Within PBEsol, triclinic Mg2Cd4SeS3Te2 (#1) (remark: doubtful) is found to have a directionally averaged hole effective mass (harmonic mean) of 0.308 m₀.

tetragonal ScGaAlN3 (#107) was studied in r²SCAN, where its directionally averaged hole effective mass (harmonic mean) equals 0.361 m₀.

Within TASK, orthorhombic CaPdO3 (#63) (remark: doubtful) is found to have a directionally averaged hole effective mass (harmonic mean) of 2.147 m₀.

monoclinic AlGaSe3 (#9) was studied in HISS, where its directionally averaged hole effective mass (harmonic mean) equals 0.533 m₀, its Voigt–Reuss–Hill shear modulus equals 18.35 GPa, its Young's modulus E in the Hill approximation equals 45.47 GPa, its Γ-point frequency of the computational cell's topmost phonon branch equals 439.7 cm-1, its ΔH_mix relative to Ga2Se3 (I41md) and Al2Se3 (I41md) equals 1.883 meV/atom and its ν_VRH equals 0.239.

Within LDA, monoclinic K3La2YTe6 (#12) is found to have a directionally averaged hole effective mass (harmonic mean) of 0.391 m₀ and a ΔH_mix relative to KLaTe2 (R-3m) and KYTe2 (R-3m) of 4.421 meV/atom.

Within r²SCAN, tetragonal Mg2PbSiAs4 (#82) is found to have a directionally averaged hole effective mass (harmonic mean) of 0.216 m₀.

MnNb2O6 (C2/m) was studied in PBEsol+U, where its directionally averaged hole effective mass (harmonic mean) equals 1.101 m₀ and its maximum atom-resolved spin moment equals 4.653 Bohr magnetons.

Within rMS-RPBEl, trigonal RbAg3Te2 (#164) is found to have a directionally averaged hole effective mass (harmonic mean) of 0.648 m₀.

Within PBEsol, trigonal Mg2BeCd3Te6 (#156) is found to have a directionally averaged hole effective mass (harmonic mean) of 0.277 m₀, a Voigt–Reuss–Hill shear modulus of 13.84 GPa, a Young's modulus E in the Hill approximation of 37.34 GPa, a C11 of 59.91 GPa and a C12 of 30.59 GPa.

monoclinic Rb3Ag2AuCl6 (#12) was studied in PBEsol (remark: doubtful), where its directionally averaged hole effective mass (harmonic mean) equals 3.110 m₀.

trigonal BaSr2Bi2 (#164) was studied in GLLB-SC, where its directionally averaged hole effective mass (harmonic mean) equals 0.248 m₀.

Within rMS-RPBEl, trigonal K2SnH6 (#164) is found to have a directionally averaged hole effective mass (harmonic mean) of 1.009 m₀.

Ga4Se5S (Cm) was studied in r²SCAN (remark: doubtful), where its directionally averaged hole effective mass (harmonic mean) equals 0.875 m₀.

Within r²SCAN, triclinic MgZnGeSe3S (#1) is found to have a directionally averaged hole effective mass (harmonic mean) of 0.482 m₀, a Voigt–Reuss–Hill shear modulus of 22.31 GPa, a Young's modulus E in the Hill approximation of 56.34 GPa, a Γ-point frequency of the computational cell's topmost phonon branch of 359.4 cm-1, a ΔH_mix relative to MgZnGeS4 (I-4) and MgZnGeSe4 (I-4) of 3.268 meV/atom and a ν_VRH of 0.263.

cubic Ba2PSbO6 (#225) was studied in PBEsol (remark: doubtful), where its directionally averaged hole effective mass (harmonic mean) equals 0.964 m₀.

triclinic Mg6SO3Se2 (#1) was studied in mBJ, where its directionally averaged hole effective mass (harmonic mean) equals 1.191 m₀.

orthorhombic Hf2PbSiO8 (#35) was studied in LDA+U, where its directionally averaged hole effective mass (harmonic mean) equals 1.953 m₀.

Within r²SCAN, orthorhombic BaMgC4 (#65) (remark: doubtful: two programs disagree under PBEsol) is found to have a directionally averaged hole effective mass (harmonic mean) of 1.355 m₀.

Within TASK, Rb2TaSBr5 (I4mm) (remark: doubtful) is found to have a directionally averaged hole effective mass (harmonic mean) of 1.469 m₀.

hexagonal LiBa2AgP2 (#187) was studied in LDA, where its directionally averaged hole effective mass (harmonic mean) equals 0.147 m₀.

rhombohedral InAlS3 (#160) was studied in r2SCAN+D4 (remark: doubtful), where its directionally averaged hole effective mass (harmonic mean) equals 0.840 m₀.

KGaSi (P63/mmc) was studied in PBEsol (remark: doubtful: the gap is so narrow that the bands may be inverted), where its directionally averaged hole effective mass (harmonic mean) equals 0.146 m₀.

Within LDA, monoclinic RbHBrI (#6) (remark: doubtful) is found to have a directionally averaged hole effective mass (harmonic mean) of 0.854 m₀.

triclinic K4NiP2S8 (#2) was studied in r²SCAN (remark: doubtful), where its directionally averaged hole effective mass (harmonic mean) equals 5.362 m₀.

cubic LiYAuAl (#216) was studied in WC (remark: doubtful: the gap is so narrow that the bands may be inverted), where its directionally averaged hole effective mass (harmonic mean) equals 0.338 m₀.

Within r²SCAN, monoclinic Rb2AuLiSe2 (#12) is found to have a directionally averaged hole effective mass (harmonic mean) of 1.309 m₀.

tetragonal CsRbLi2Te2 (#99) was studied in r2SCAN+D3(BJ)-ATM, where its directionally averaged hole effective mass (harmonic mean) equals 0.781 m₀.

cubic Mg4HfSnO8 (#216) was studied in r²SCAN (remark: doubtful), where its directionally averaged hole effective mass (harmonic mean) equals 1.112 m₀.

Within PBEsol+D3(BJ), cubic NaLaOsH6 (#216) is found to have a directionally averaged hole effective mass (harmonic mean) of 2.225 m₀, a Voigt–Reuss–Hill shear modulus of 37.61 GPa, a Young's modulus E in the Hill approximation of 95.52 GPa, a C11 of 120.2 GPa and a C12 of 43.74 GPa.

Within PBEsol, monoclinic Cs4Ca2TeS3 (#8) is found to have a directionally averaged hole effective mass (harmonic mean) of 1.186 m₀, a Γ-point frequency of the computational cell's topmost phonon branch of 300.0 cm-1 and a ΔH_mix relative to Cs2CaTe2 (Ibam) and Cs2CaS2 (Ibam) of 4.811 meV/atom.

Within TASK, orthorhombic OsAsSb (#31) (remark: doubtful) is found to have a directionally averaged hole effective mass (harmonic mean) of 0.700 m₀.

Within PBEsol, YScIn2N4 (P2/m) (remark: doubtful) is found to have a directionally averaged hole effective mass (harmonic mean) of 0.412 m₀.